Crystal, Symmetry, System, Method, Remark, Result
tetragonal Hf2IrTa(110) surface, "P4/mmm, tetragonal", 4.6 Å thin film, SevenNet-l3i5 (machine-learned potential), -, surface energy per unit area 1.39 J/m2
tetragonal Ni3Pt5, "P4/mmm, tetragonal", -, DFT (LDA), doubtful: it includes the strain energy of another functional's geometry, formation energy from the elements -0.06 eV per atom
monoclinic Sb2Te5, "C2/m, monoclinic", "nanosheet, 2 monolayers", rVV10, -, VBM depth below vacuum 5.08 eV
monoclinic NbW4(100) surface, "C2/m, monoclinic", 6.5 Å thin film, PBEsol+DMFT, -, highest long-lived on-site d-electron moment in the paramagnetic (PM) phase 0.040 μB; maximum equal-time d-shell moment 1.684 μB; QP mass enhancement 1.006
orthorhombic Ge6Nb2Ti, "C222, orthorhombic", "neutral point defect V(Nb), relative to the pure elements, supercell of 36 atoms", DFT (LDA), doubtful: it includes the strain energy of another functional's geometry, E_form 3.26 eV
orthorhombic GdLuO3(001) surface, "Pnma, orthorhombic", 8.4 Å thin film, DFT-HSE06, -, VBM depth below vacuum 6.35 eV
tetragonal AlFeGa, "I4mm, tetragonal", "neutral point defect V(Fe), 27-atom simulation cell", r2SCAN+rVV10, -, calculated occupied-unoccupied gap 0.095 eV
Co4Cu, -, "(110) film, about 12 Å thick ({210} on the underlying cubic axes), with Ni for the outermost Co", DFT-PBEsol, -, nearest-neighbor distance averaged over all atoms 2.396 Å; thickness d from the bottommost to the topmost atom 10.65 Å; separation between a replacement atom and the closest atom in the rest of the thin film 2.339 Å
tetragonal CuFePd2, "P4/mmm, tetragonal", -, optPBE-vdW, -, magnetic moment 0.88 μB per atom
rhombohedral Ba2Nb2O8Sr, "R-3m, rhombohedral", -, AM05, doubtful: it includes the strain energy of another functional's geometry, formation energy from the elements -2.85 eV per atom
Au2SnSb2, R-3m, "(11-20) surface, 8.2 Å film", DFT-PBEsol, -, surface energy per unit area 0.65 J/m2
Hf2TiSnS8, P3m1, "neutral S vacancy (site 4 of 8), 36-atom cell", HSE06+D3(BJ), -, calculated occupied-unoccupied gap 0.324 eV; total spin moment per cell 2 μB; largest local spin magnetic moment μ_spin 0.548 μB
ScPd2Ni, P4/mmm, "neutral Pd-on-Sc antisite, 32-atom cell", DFT (LDA), doubtful, total spin moment per cell 1.451 μB
In2Sb4Se4Te5, -, "Ge substituting for Sb (site 3 of 4) in a sheet, 25% Ge", DFT-PBEsol, doubtful, work function 5.20 eV
tetragonal Ba2S2Se2Ta(100) surface, "I4/mmm, tetragonal", 9.5 Å thin film, DFT-PBEsol, -, DOS near EF (about ±0.2 eV) 0.341 states/eV per atom
Cr2S4Zr, -, "slab cut parallel to the (001) plane, about 11 Å thick, orientation given in the ordered crystal's axes, with oxygen in place of the outermost sulfur", DFT-HSE06, doubtful, work function 5.46 eV
tetragonal Fe2Ni2PdPt(110) surface, "P4/mmm, tetragonal", 7.4 Å thin film, DFT-HSE06, doubtful, work function 4.45 eV
Hf3CrAl2C2, P3m1, "N substituting for C (next to 3 Cr and 3 Hf), 1 in 8", DFT-PBEsol, -, energy of substitution -1.37 eV
trigonal MoN4Nb2Zr(11-20) surface, "P3m1, trigonal", 7.5 Å thin film, DFT (LDA), -, work function 3.67 eV
FeCo6Al5, C2/m, "Hg substituting for Al (site 3 of 3), 1 in 15", DFT-r2SCAN, -, DOS near EF (about ±0.4 eV) 0.471 states/eV per atom; spin polarization around the Fermi energy 8.24 %; total spin moment per cell 20.31 μB; largest local spin magnetic moment μ_spin 3.015 μB
monoclinic ordered Sn0.5Ge0.5S1.5Se0.25Te0.25, "Cm, monoclinic", -, PET-OMat-S (machine-learned potential), -, modulus of rigidity (Hill average) 23.61 GPa; E_VRH 59.15 GPa; highest zone-center phonon frequency of the computed cell 306.2 cm⁻¹; formation energy referenced to the R3m phases of Sn4S6SeTe and Ge4S6SeTe 9.090 meV atom⁻¹; Poisson's ratio (Hill) 0.253; polycrystalline longitudinal elastic wave velocity vl 3.960 km s⁻¹
Sb16TeSe5, P2/m, -, rev-vdW-DF2, -, formation energy referenced to the R-3m phases of Sb8Te3 and Sb8Se3 6.601 meV atom⁻¹
cubic F6HfMn, "Fm-3m, cubic", "neutral point defect V(Hf), relative to the pure elements, supercell of 32 atoms", r2SCAN+rVV10, doubtful: it includes the strain energy of another functional's geometry, E_form 14.13 eV
Cu14ZnSn, Amm2, "neutral Cu vacancy (site 1 of 7), 48-atom cell", DFT-r2SCAN, -, DOS near EF (about ±0.4 eV) 0.300 states/eV per atom
tetragonal bismuth oxyselenide, "I4/mmm, tetragonal", "point defect Ge(O), 1 out of 10", OFR2, -, calculated widest gap in the density of states around EF 0.223 eV; calculated occupied-unoccupied gap 0.000 eV
barium oxide, -, "slab cut parallel to the (10-10) plane, thickness ~8 Å, Pb replacing the outermost Ba atoms", rev-vdW-DF2, -, electron affinity χ 3.12 eV
trigonal MoSe2Te2V, "P3m1, trigonal", "point defect Sb(Mo), 1 out of 4", rVV10, -, DOS near EF (about ±0.4 eV) 0.597 states/eV per atom; spin polarization around the Fermi energy -9.16 %; total spin moment per cell 3.643 μB; largest local spin magnetic moment μ_spin 0.915 μB
hexagonal Ge2Ni6Si(10-10) surface, "P-62m, hexagonal", 5.6 Å thin film, DFT-PBEsol, -, DOS near EF (about ±0.2 eV) 0.654 states/eV per atom
cubic tellurium(110) surface, "Pm-3m, cubic", 11.1 Å thin film, DFT-r2SCAN, -, film thickness (nucleus to nucleus) 8.717 Å
hexagonal MoS2Te2Ti, "P-6m2, hexagonal", -, r2SCAN+rVV10, -, length of lattice vector a 3.381 Å; lattice constant c 13.39 Å
monoclinic ordered BaN3Br0.5Cl0.5, "Pm, monoclinic", -, DFT (LDA), -, harmonic mean of the directional hole effective masses 6.183 m_0
monoclinic Ni5Pt2, "C2/m, monoclinic", -, SevenNet-l3i5 (machine-learned potential), -, formation energy from the elements -0.05 eV per atom